r2SCAN+D3(BJ) run on WMoS2Se2 (Pmc21) finished: effective mass of electrons = 0.62 m0
PET-OMAD-S (machine-learned potential) run on HfPt2 (I4/mmm), (100) surface, 8.6 Å film finished: surface formation energy = 2.32 J m⁻²
optPBE-vdW run on MnFe4(0001) surface (R-3m), t_film = 12.1 Å finished: magnetic moment = 1.89 μB/atom
HSE03 run on PdTl2Cl6 (Fm-3m), (111) surface, 11.2 Å film (remark: doubtful: it includes the strain energy of another functional's geometry) finished: surface formation energy = 0.05 J m⁻²
MACE-MPA-0 (machine-learned potential) run on Y2Co2In (C2/c) finished: Debye temperature ΘD from the average sound velocity = 276.0 K
PET-MAD-S 1.6 (machine-learned potential) run on Ti4VAl (Amm2) finished: compression modulus = 112 GPa
r²SCAN run on AgGaO2 (Pna21), (100) surface, 10.9 Å film finished: VBM depth below vacuum = 5.67 eV
LDA run on Sc2Pd2Sn (P4/mbm) finished: calculated E_gap = 0.00 eV
r²SCAN run on Sr2Pt3PdAl4 (P-4m2), Al(Pt)^{0} defect (4-fold site), 30-atom supercell, elemental reference states finished: formation enthalpy = 2.09 eV
HISS run on AgCu2GaTe4 (Amm2) finished: electronic density of states near the Fermi level (within about 0.4 eV) = 0.373 states/eV per atom
r²SCAN run on TlGaF6 (R-3), V(Tl)^{0} defect, 32-atom supercell, elemental reference states finished: formation enthalpy = 12.12 eV
r²SCAN run on Zr3GeN (Cmcm), Sc(Zr) defect (14-fold site), 1 out of 18 finished: ΔE_sub = 0.14 eV